Computed values

formula & symmetry & functional & result \\
\hline
Ce2PtP2O & C2/m & r2SCAN & net spin moment 0.00 μB/atom \\
tetragonal Zr2YLa & P4mm & r2SCAN & shear modulus μ 18.1 GPa; Young's modulus E 47.1 GPa; Poisson's coefficient ν 0.30; volumetric mass density 5.78 g/cm³; bulk modulus B 36.1 GPa; Ranganathan–Ostoja-Starzewski anisotropy index 0.70 \\
Ca3Br5Cl & Cmmm & r2SCAN+rVV10 & energy above the convex hull 15 meV atom⁻¹; cohesive energy (E_coh) 4.08 eV atom⁻¹; volumetric mass density 3.19 g/cm³ \\
cubic TlLa3 & Pm-3m & r2SCAN & N(EF) 1.13 per eV per atom \\
orthorhombic AlRu2La2 & Immm & r2SCAN & average interband dielectric loss factor ε″ over the 800–2500 nm band 33 \\
hexagonal NiLaSi & P63/mmc & r2SCAN & mean Bader charge on lanthanum atoms 1.49 e; mean Bader charge on nickel atoms -0.79 e; mean Bader charge on silicon atoms -0.71 e \\
monoclinic C10H12BrNO2 & P21 & r2SCAN+rVV10 & first-neighbor distance r(H–N) 1.03 angstrom; first-neighbor distance r(C–H) 1.08 angstrom; first-neighbor distance r(C–O) 1.24 angstrom; C–C nearest-neighbor distance 1.38 angstrom; first-neighbor distance r(C–Br) 1.90 angstrom \\
orthorhombic Cu2PtSr & Pmmn & r2SCAN & DOS at EF with SOC 0.33 per eV per atom \\
delafossite CuYO2 & R-3m & r2SCAN & pressure coefficient of the band gap dE_g/dP 0.3 meV/GPa; calculated band gap volume deformation potential -0.04 eV; calculated rate of change of the minimum vertical gap with the natural logarithm of volume -0.02 eV; bulk modulus B 124 GPa \\
tetragonal Sn2AlAgSr & I-4m2 & r2SCAN & average volume per atom 25.9 Å^3/atom \\
MgZr2Ag & P4mm & r2SCAN & N(EF) 0.54 per eV per atom \\
orthorhombic TaGaZn2N4 & Pmn21 & HSE06 & calculated band gap Eg 3.86 eV \\